First-principles data

Hg1 Pm4 Se3 (I4/mmm) by r²SCAN+rVV10 => bulk modulus 76 GPa
delafossite AgInO2 (R-3m) by DD-r²SCANH with spin-orbit coupling => excess of the least direct gap over the band gap by DD-r2SCANH 0.89 eV